First-principles data

| crystal | functional | remark | result |
|---|---|---|---|
| C/graphene (one C atom, pristine free-standing sheet) | r2SCAN+rVV10 | r2SCAN+rVV10 missed the one such barrier measured; bonds of the sheet break open; changing places with one of the sheet's atoms may be far easier; changing places with one of the sheet's atoms is probably far easier | energy of the membrane-crossing transition state relative to the separated atom and sheet 1.76 eV |
| one Ar atom on free-standing monolayer 1H-MoS2 with a vacancy of one Mo and three of its S neighbours (cut from the upper face) | rev-vdW-DF2 on r2SCAN+rVV10 geometries | r2SCAN+rVV10 missed its lab check on the few such cases measured; the defect has reconstructed, with an atom moved to another site | upper-side physisorption energy E_ads, negative for binding -0.108 eV; energy in the potential well inside the pore with respect to the isolated gas species -0.129 eV; adsorption energy (in its physisorption well on the way out below, negative if bound) -0.140 eV |